First-principles data

- MgBe2P2 in P-3m1, no. 164: G0W0 with the Wannier-Mott model (from r2SCAN) (remark: estimated for the indirect exciton, with the direct one at 3.71 eV, and with the binding by the Wannier-Mott model) computed G0W0+BSE optical gap 1.65 eV
- La2AlRhO6 in R-3, no. 148: r²SCAN calculated density 7.17 g/cm³, decomposition energy ΔE_d (compound minus competing phases) 18 meV/atom, E_coh per atom 6.38 eV per atom
- BaThTe4 in Cmcm, no. 63: r2SCAN+rVV10 enthalpy of formation -1.4 eV per atom
- NaBa2TcH6 in Fm-3m, no. 225: GGA-PBEsol calculated density 5.05 g/cm³